formula	space group	theory	remark	E_f [eV/atom]
Ag2TiS2Te	Cmc21	MS0	doubtful: it includes the strain energy of another functional's geometry	-0.49
Co2NiAl2	No. 160	DFT (LDA)	doubtful: it includes the strain energy of another functional's geometry	-0.36
SrMg2Au2Sn2	R-3m	optB88-vdW	doubtful: it includes the strain energy of another functional's geometry	-0.55
SnAu2F8	No. 2	r2SCAN+D3(BJ)	-	-1.73
CrFeNi6	No. 123	DFT-PBEsol	-	-0.03
SrAuAs	No. 194	PET-OMAD-S (machine-learned potential)	-	-0.92
Zr12AlSi5C6	No. 189	DFT-PBEsol	-	-0.83
Y2SSe2	No. 160	rev-vdW-DF2	-	-1.98
BaScCoO6	No. 149	DFT-r2SCAN	-	-1.86
Ac2S2Te	No. 164	DFT-r2SCAN	-	-2.39
Pt2NiAg3	No. 12	r2SCAN+rVV10	-	0.04
Ru3Al5	C2/m	optPBE-vdW	-	-0.54
SnGaSiN3	Cc	AM05	doubtful: it includes the strain energy of another functional's geometry	-0.54
BaTiP2	No. 63	PET-OMAD-S (machine-learned potential)	-	-1.02
HfV4Mo	No. 65	PET-OMat-S (machine-learned potential)	-	0.05
Bi2SSe2	No. 12	DFT-r2SCAN	-	-0.39